Calculations on the point defect Ti_i in 4H-silicon carbide (4H polytype, charge +1, spin 3/2, about C3v symmetry, nucleus: C with 4 Si at 1.86 to 1.89 Å, 3.94 Å from the atom with the most spin, mean of 3 alike) with DD-PBE0 on HSE06 geometries yield an isotropic ¹³C hyperfine coupling constant of 5.04 MHz, a ¹³C anisotropic hyperfine parameter b (A∥ = a + 2b) of 0.31 MHz and a Voronoi spin population of the atom of 0.009 electrons.